DFT results

NaBa2TaO5 (Immm) was studied in r2SCAN+D3(BJ)-ATM, where its mean electron mass equals 0.52 electron masses.
Na2YInI6 (R3) was studied in r2SCAN+rVV10+SOC, where its mean electron mass equals 0.95 electron masses.
Zn2Ge2PAs3 (C2) was studied in r²SCAN, where its mean electron mass equals 0.06 electron masses.
Within r2SCAN+D3(BJ), Al2TeSeAt2 (P-1) (remark: doubtful) is found to have a mean electron mass of 0.40 electron masses.
Within GGA-PBEsol, CaGeF6 (Fm-3m) is found to have a mean electron mass of 0.70 electron masses.
Cd2PAt (I-42d) was studied in GGA-PBEsol, where its mean electron mass equals 0.06 electron masses.
Sc6YBiO12 (R-3) was studied in GGA-PBEsol (remark: doubtful: two programs disagree under PBEsol), where its mean electron mass equals 3.51 electron masses.
KBiZr2O6 (P4mm) was studied in HSE, where its mean electron mass equals 1.35 electron masses.